DFT results

Crystal & Space group & Case & Method & Remark & Ionization potential (IP) [eV] & experiment \\
\hline
Mg$_{2}$Zn$_{3}$STe$_{4}$ (11$\bar{2}$0) & R3m & 6.4 Å thick film & DFT (LDA) & - & 5.4 & - \\
Pb$_{3}$CdTe$_{4}$ (11$\bar{2}$0) & R$\bar{3}$m & 6.7 Å thick film & DFT-r2SCAN & - & 4.8 & - \\
Sn$_{2}$Zr$_{3}$Se$_{8}$ (110) & C2/m & 13.3 Å thick film & DFT-PBEsol & - & 5.2 & - \\
GaAl$_{3}$P$_{3}$As (11$\bar{2}$0) & P3m1 & 5.8 Å thick film & HISS & - & 6.4 & - \\
KLiS (100) & P4/nmm & 12.8 Å thick film & DFT (LDA) & - & 4.2 & - \\
Pb$_{3}$S$_{2}$Se (010) & P2$_{1}$/m & 8.4 Å thick film & WC & - & 4.5 & - \\
Rb$_{3}$AuSn$_{4}$ (001) & Pmmn & 13.1 Å thick film & r2SCAN+D3(BJ) & - & 3.0 & - \\
ReSeTe & - & sheet & DFT-HSE06 & - & 5.3 & - \\
ordered Cd$_{0.8}$Hg$_{0.2}$Se (11$\bar{2}$0) & R3m & 8.6 Å thick film & DFT-r2SCAN & - & 5.9 & - \\
Al6P5Sb & C2 & (100) surface, 5.9 Å film & PBEsol+D3(BJ) & - & 5.2 & - \\
MgYCuP$_{2}$ (11$\bar{2}$0) & P3m1 & 8.0 Å thick film & WC & - & 3.7 & - \\
LiIO3 & P63 & (10-10) surface, 9.4 Å film & SCAN & - & 6.8 & - \\
beta-PbO2 & P42/mnm & (001) surface, 5.1 Å film & DFT-HSE06 & - & 7.5 & - \\
SrTiN$_{2}$ & - & (100) film, roughly 10 Å in thickness, outermost Ti sites occupied by Ge & HISS+SOC & - & 4.7 & - \\
Cs2Ge3Te5 & C2/m & (010) surface, 4.3 Å film & AM05 & - & 4.0 & - \\
Si$_{7}$C (100) & I$\bar{4}$2m & 5.2 Å thick film & TASK & - & 4.4 & - \\
CaIr$_{2}$O$_{6}$ (10$\bar{1}$1) & P$\bar{3}$1m & 13.2 Å thick film & r2SCAN+D3(BJ)-ATM & doubtful & 5.3 & - \\
Mg$_{2}$RuH$_{6}$ (111) & Fm$\bar{3}$m & 3.8 Å thick film & BLYP & - & 5.0 & - \\
RbAuSeS$_{2}$ (001) & C2/c & 13.7 Å thick film & MS0 & - & 5.2 & - \\
ZnSe (010) & Pmmn & 12.3 Å thick film & mBEEF & - & 6.0 & ZnSe (F-43m): ionisation energy = 6.7 eV (sum of band gap and electron affinity) \\
Li$_{2}$TeCl$_{6}$ & P$\bar{3}$1m & sheet, 3 monolayers & PBEsol+D3(BJ) & - & 7.1 & - \\
rocksalt SrS (001) & Fm$\bar{3}$m & 17.9 Å thick film & DFT (LDA) & - & 4.8 & - \\
TiGeN$_{2}$O (010) & Cc & 6.0 Å thick film & AM05 & - & 5.1 & - \\
LiSrBi (100) & Pnma & 4.0 Å thick film & DFT-PBEsol & - & 2.8 & - \\